When the removal of one surface atom as NbO2(g) on niobium (110) surface, bare before adsorption, with 3.3 × 10¹⁴ O atoms/cm² adsorbed (0.92 nm² cell) is calculated with RPBE//r2SCAN+rVV10 (remark: not checked against measurements; an upper bound), the E_removal (easiest site found, any ligands from the surface) is 7.70 eV. We ran RPBE//r2SCAN+rVV10 on the removal of one surface atom as AsCl3(g) on initially unpassivated In0.5Ga0.5As(110) with chlorine adsorbed to an areal density of 2.7 atoms/nm² (1.46 nm² cell) (remark: not checked against measurements; a rebuilt layer, which a real surface needn't reach; an upper bound; the alloy is an ordered stand-in) and found that its E_removal (easiest site found, any ligands from the surface) is 2.64 eV. We ran rev-vdW-DF2//r2SCAN+rVV10 on the removal of one surface atom as MoBr5(g) on molybdenum (100) surface, bare before adsorption, with 10.1 × 10¹⁴ Br atoms/cm² adsorbed (0.79 nm² cell) (remark: not checked against measurements; an upper bound; r2SCAN+rVV10's magnetism here may be an artefact) and found that its E_removal (easiest site found, any ligands from the surface) is 7.45 eV. We ran rev-vdW-DF2//r2SCAN+rVV10 on the removal of one surface atom as H2O(g) on α-quartz SiO2(10-10) with 7.6 vicinal silanols per nm², after adsorbing 0.8 HCl per nm² (1.31 nm² cell) (remark: not checked against measurements; an upper bound) and found that its E_removal (easiest site found, any ligands from the surface) is 0.88 eV. When the removal of one surface atom as Ag(g) on silver (111) surface, bare before adsorption, with 20.8 × 10¹⁴ F atoms/cm² adsorbed (0.86 nm² cell) is calculated with RPBE//r2SCAN+rVV10 (remark: not checked against measurements; a rebuilt layer, which a real surface needn't reach; an upper bound), the E_removal (easiest site found, any ligands from the surface) is 2.07 eV. When the removal of one surface atom as CF2(g) on diamond(111), with one H on each top C atom, after replacing 4.6 H per nm² by F (0.88 nm² cell) is calculated with rev-vdW-DF2//r2SCAN+rVV10 (remark: not checked against measurements; an upper bound), the E_removal (easiest site found, any ligands from the surface) is 9.29 eV. When the removal of one surface atom as WCl3(g) on W(110)-(2×1)-O (0.5 ML, threefold hollow sites) after adsorption of 14.2 Cl atoms/nm² (1.13 nm² cell) is calculated with RPBE//r2SCAN+rVV10 (remark: not checked against measurements; a rebuilt layer, which a real surface needn't reach; an upper bound), the E_removal (easiest site found, any ligands from the surface) is 1.58 eV. When the removal of one surface atom as RhO2(g) on rhodium (111) surface, bare before adsorption, with 5.4 × 10¹⁴ O atoms/cm² adsorbed (0.75 nm² cell) is calculated with r2SCAN+rVV10 (remark: not checked against measurements; an upper bound; its electronic state is in doubt; r2SCAN+rVV10's magnetism here may be an artefact), the E_removal (easiest site found, any ligands from the surface) is 7.53 eV. When the removal of one surface atom as GaF(g) on initially bare GaAs(110), after adsorbing 3.0 F per nm² (1.35 nm² cell) is calculated with r2SCAN+rVV10 (remark: not checked against measurements; a rebuilt layer, which a real surface needn't reach; an upper bound), the E_removal (easiest site found, any ligands from the surface) is 2.70 eV. When the removal of one surface atom as SiI4(g) on initially bare Si(100), with buckled dimers (p(2×2)), after adsorbing 8.5 I per nm² (1.18 nm² cell) is calculated with RPBE//r2SCAN+rVV10 (remark: not checked against measurements; a rebuilt layer, which a real surface needn't reach; an upper bound), the E_removal (easiest site found, any ligands from the surface) is -0.80 eV. We ran rev-vdW-DF2//r2SCAN+rVV10 on the removal of one surface atom as GeBr(g) on Ge(111), with one H on each top Ge atom, after replacing 7.2 H per nm² by Br (1.25 nm² cell) (remark: not checked against measurements; an upper bound) and found that its E_removal (easiest site found, any ligands from the surface) is 3.51 eV. When the removal of one surface atom as SrF2(g) on SrO-terminated tetragonal SrTiO3(001), hydroxylated and reconstructed, with bridging OH (two Sr each) and lattice OH, plus 1.7 adsorbed HF per nm² (1.21 nm² cell) is calculated with rev-vdW-DF2//r2SCAN+rVV10 (remark: not checked against measurements; an upper bound), the E_removal (easiest site found, any ligands from the surface) is 4.19 eV. We ran rev-vdW-DF2//r2SCAN+rVV10 on the removal of one surface atom as IrF6(g) on initially bare Ir(100), after adsorbing 20.4 F per nm² (1.18 nm² cell) (remark: not checked against measurements; a rebuilt layer, which a real surface needn't reach; an upper bound) and found that its E_removal (easiest site found, any ligands from the surface) is 0.52 eV. We ran r2SCAN+rVV10 on the removal of one surface atom as GeH4(g) on initially bare Si0.5Ge0.5(100), with buckled dimers (p(2×2)), after adsorbing 8.2 H per nm² (1.23 nm² cell) (remark: not checked against measurements; a rebuilt layer, which a real surface needn't reach; an upper bound; one random arrangement of the alloy) and found that its E_removal (easiest site found, any ligands from the surface) is 4.41 eV. When the removal of one surface atom as H2O(g) on bare ZrO2(001) (monoclinic, rearranged, 5.6 HCl adsorbed per nm²) (1.07 nm² cell) is calculated with r2SCAN+rVV10 (remark: not checked against measurements; a rebuilt layer, which a real surface needn't reach; an upper bound), the E_removal (easiest site found, any ligands from the surface) is 1.66 eV. We ran r2SCAN+rVV10 on the removal of one surface atom as InF3(g) on originally adsorbate-free bixbyite In2O3(111) following oxygen-to-fluorine exchange (5.1 O removed per nm², 2 F added per O removed) (1.78 nm² cell) (remark: not checked against measurements; a rebuilt layer, which a real surface needn't reach; an upper bound) and found that its E_removal (easiest site found, any ligands from the surface) is 5.11 eV. When the removal of one surface atom as GaBr3(g) on GaN(10-10), starting from the clean surface, with 2.0 N per nm² each exchanged for 3 Br (0.99 nm² cell) is calculated with rev-vdW-DF2//r2SCAN+rVV10 (remark: not checked against measurements; an upper bound), the E_removal (easiest site found, any ligands from the surface) is 4.09 eV. When the removal of one surface atom as AuCl(g) on gold (111) surface, bare before adsorption, with 1.1 × 10¹⁴ Cl atoms/cm² adsorbed (0.87 nm² cell) is calculated with RPBE//r2SCAN+rVV10 (remark: not checked against measurements; an upper bound), the E_removal (easiest site found, any ligands from the surface) is 2.05 eV. We ran rev-vdW-DF2//r2SCAN+rVV10 on the removal of one surface atom as H2O(g) on hydroxylated (001)-oriented monoclinic HfO2 with 7.6 bridging OH nm⁻², plus 0.9 adsorbed HCl nm⁻² (1.05 nm² cell) (remark: not checked against measurements; an upper bound) and found that its E_removal (easiest site found, any ligands from the surface) is 1.70 eV. We ran rev-vdW-DF2//r2SCAN+rVV10 on the removal of one surface atom as RuI(g) on ruthenium (10-10) surface, bare before adsorption, with 8.7 × 10¹⁴ I atoms/cm² adsorbed (0.92 nm² cell) (remark: not checked against measurements; an upper bound; its electronic state is in doubt; r2SCAN+rVV10's magnetism here may be an artefact) and found that its E_removal (easiest site found, any ligands from the surface) is 7.26 eV. We ran RPBE//r2SCAN+rVV10 on the removal of one surface atom as InI3(g) on initially unpassivated InP(110) with iodine adsorbed to an areal density of 5.4 atoms/nm² (1.47 nm² cell) (remark: not checked against measurements; a rebuilt layer, which a real surface needn't reach; an upper bound) and found that its E_removal (easiest site found, any ligands from the surface) is 1.72 eV. We ran HSE06//r2SCAN+rVV10 on the removal of one surface atom as CCl4(g) on initially bare 4H-SiC(11-20), after adsorbing 14.9 HCl per nm² (1.07 nm² cell) (remark: not checked against measurements; a rebuilt layer, which a real surface needn't reach; an upper bound) and found that its E_removal (easiest site found, any ligands from the surface) is 7.26 eV. We ran HSE06//r2SCAN+rVV10 on the removal of one surface atom as H2O(g) on HF adsorbed at 1.0 nm⁻² on hydroxylated bixbyite Y2O3(111) bearing 3.1 bridge-bonded OH per nm² (1.94 nm² cell) (remark: not checked against measurements; a rebuilt layer, which a real surface needn't reach; an upper bound) and found that its E_removal (easiest site found, any ligands from the surface) is 1.69 eV. When the removal of one surface atom as AlF3(g) on rearranged form of fluorinated α-Al2O3(1-102), with terminal F and bridging F, after replacing 3.3 O per nm² by 2 F each (1.22 nm² cell) is calculated with RPBE//r2SCAN+rVV10 (remark: not checked against measurements; a rebuilt layer, which a real surface needn't reach; an upper bound), the E_removal (easiest site found, any ligands from the surface) is 2.12 eV.